DFT results

β-cristobalite-type GeO2 in I-42d was studied in GW (G₀W₀@r2SCAN), where its calculated band gap equals 7.06 eV. In the lab, GeO2 (rutile, P42/mnm) shows a band gap of 4.68 eV.

A15 Mo3Al was studied in PBEsol+DMFT, where its calculated band gap equals 0.00 eV. In the lab, it shows a band gap of 0 eV (A15, a metal, no gap).

TiTaCu in P4/nmm, no. 129 was studied in HSE06, where its calculated band gap equals 0.00 eV.

Within HSE06+D3(BJ), Zr2Ti2TeSSe6 in Pm (2 + 2 superlattice) is found to have a calculated band gap of 0.00 eV.

Within M08-SO, BaCdBiH in P4/nmm is found to have a calculated band gap of 2.24 eV.

Ag2O3 in Fdd2 was studied in HSE06, where its calculated band gap equals 1.72 eV.

Cu2C2N2SeS in P3m1 (2 + 2 superlattice) was studied in HSE06, where its calculated band gap equals 3.00 eV.

Within LDA, CrIr3 in Pm-3m, no. 221 is found to have a calculated band gap of 0.00 eV.

Hf2Ti2In2AlGa in Pmm2, no. 25 (1 + 1 superlattice) was studied in MVS, where its calculated band gap equals 0.00 eV.

Within PBE0, Pb3SnSe4 in Pmm2 is found to have a calculated band gap of 1.12 eV.

Ti6GeSb in C2/m, no. 12 (2 + 2 superlattice) was studied in HSE06, where its calculated band gap equals 0.00 eV.

Within HSE06, SiGeO4 in I-4, no. 82 (1 + 1 superlattice) (remark: doubtful: two programs disagree under PBEsol) is found to have a calculated band gap of 6.83 eV.

A 2D sheet of MnSeTe was studied in r2SCAN+rVV10, where its calculated band gap equals 0.00 eV.

CsNaZn2As2 in P4mm, no. 99 was studied in HSE06, where its calculated band gap equals 0.80 eV.

Within LDA, YLuTa2S8 in P2/m, no. 10 (2 + 2 superlattice) (remark: doubtful: the gap is so narrow that the bands may be crossed or inverted) is found to have a calculated band gap of 0.14 eV.

Within PBEsol, SrCaMo2O8 in P-1, no. 2 (2 + 2 superlattice) is found to have a calculated band gap of 3.55 eV.